[r²SCAN] cubic TiVCrMn [F-43m, #216], (110) face, 4.1 Å film: electron work function = 4.4 eV
[r²SCAN] rhombohedral CoNi3 [R-3m, #166], (10-10) face, 5.6 Å film: calculated VBM–CBM gap = 0.0 eV
[EAM (force field)] tetragonal WPt3Cu2 [P4/mmm, #123] (remark: doubtful: it relaxed to a cell whose proportions differ from the given one's by over 8%; without LO-TO splitting): ω_max(Γ) = 221 cm^-1
[GAM] tetragonal Ti4CrPd3 [P4/mmm, #123] (remark: doubtful: it includes the strain energy of another functional's geometry): formation energy from the elements = -0.2 eV atom⁻¹
[r²SCAN] orthorhombic InGa5Al2N8 [C222, #21], neutral In interstitial, 32-atom cell: largest displacement of a host atom = 1.374 angstrom
[HSE] NaLa2NbO6 [R3], neutral La vacancy (site 2 of 2), 30-atom cell: average displacement of first-nearest-neighbor atoms away from the defect site = 0.410 angstrom, largest displacement of a host atom = 0.963 angstrom
[HSE12] hexagonal BaMgCu2 [P63/mmc, #194], (11-20) face, 9.0 Å film: near-Fermi-level density of states (DOS, window half-width ≈ 0.2 eV) = 0.398 states/eV per atom
[HSE] orthorhombic Ca2ZrO4 [Pbam, #55], (100) face, 8.5 Å film: calculated VBM–CBM gap = 3.5 eV
[GGA-PBEsol] Heusler FeCo2Ge [Fm-3m, #225], Ge-site Cd, 1 in 8: near-Fermi-level density of states (DOS, window half-width ≈ 0.4 eV) = 0.985 states/eV per atom, near-EF spin polarization = -60.85 %, total spin magnetic moment of the cell = 43.52 Bohr magnetons, maximum spin magnetic moment on a single atom = 2.857 Bohr magnetons
[HSE] hexagonal CaCu2Zn9 [P6/mmm, #191], Zn-site In (8-fold site), 1 in 27 (remark: doubtful: it includes the strain energy of another functional's geometry): substitution energy E_sub = -0.2 eV
[HSE] cubic tin ditelluride [Pa-3, #205], (110) face, 5.3 Å film: calculated VBM–CBM gap = 1.4 eV
[GGA-PBEsol] monoclinic V10Mo [C2/m, #12]: lowest q = 0 optical phonon frequency ν_opt (minus sign if imaginary) = 147.1 cm^-1
[HSE] tetragonal RbAuC2 [P4/mmm, #123], Rb-site Na, 1 in 8: substitution energy E_sub = 0.6 eV
[GGA-PBEsol] trigonal RbNaTeBr6 [P312, #149], (11-20) face, 3.7 Å film: mean nearest-neighbour distance = 2.797 angstrom, height difference between the highest and lowest nuclei in the film = 2.845 angstrom, separation of the closest pair of atoms = 2.661 angstrom
[GGA-PBEsol] SrMg2Ag2Sn2 [R-3m], (10-10) surface, 5.4 Å film: near-Fermi-level density of states (DOS, window half-width ≈ 0.2 eV) = 0.352 states/eV per atom
[HSE] monoclinic PdAu3In2 [C2/m, #12], (100) face, 12.0 Å film: calculated VBM–CBM gap = 0.0 eV